Simulation summary

Crystal, Space group, Case, Method, Result
Te4Zr5, "I4/m, No. 87", -, vdW-DF-C09, density of states within about 0.2 eV of the Fermi level 0.627 states/eV per atom
Ag2Al4IrPt, "P4mm, No. 99", "+3% uniaxial strain along [100], other dimensions held", DFT (PBEsol), "density of states within about 0.2 eV of the Fermi level 0.317 states/eV per atom; energy relative to the unstrained cell 7.675 meV/atom; uniaxial stress, positive in tension 4.884 GPa"
Ca2CoAlO6, C2/m, -, OFR2, density of states within about 0.2 eV of the Fermi level 0.468 states/eV per atom; spin polarisation near the Fermi level -99.02 %; largest spin moment on one atom 1.003 μB
Al4Ir3Ti, "P2/m, No. 10", on the lattice of Ir3CuAl4, DFT-LDA, density of states within about 0.2 eV of the Fermi level 0.418 states/eV per atom
InMo, P4/nmm, -, TM, density of states within about 0.2 eV of the Fermi level 0.486 states/eV per atom
PtW3, "Pm-3n, No. 223", -1% biaxial strain in the (001) plane, vdW-DF-cx, density of states within about 0.2 eV of the Fermi level 0.896 states/eV per atom
HfZrCSi, R3m, -, r2SCAN meta-GGA, density of states within about 0.2 eV of the Fermi level 0.346 states/eV per atom; mean Fermi velocity 6.040 10⁵ m/s
Sr3Zn, P4/mmm, "+3% biaxial strain in the (001) plane, other dimensions held", r2SCAN meta-GGA, "density of states within about 0.2 eV of the Fermi level 1.004 states/eV per atom; mean Fermi velocity 3.437 10⁵ m/s; energy relative to the unstrained cell 8.320 meV/atom; mean in-plane stress, positive in tension 1.082 GPa"